DFT results

compound  space group  method  remark  energy of mixing from KAg2VO4 and KLi2VO4 in the I-42m structure [meV/atom]
VAgLiKO$_4$  I$\bar{4}$  MACE-MPA-0+D3(BJ) (machine-learned potential)  -  -14.39
V$_2$Ag$_3$LiK$_2$O$_8$  P$\bar{4}$  LAK  doubtful: it includes the strain energy of another functional's geometry  2.995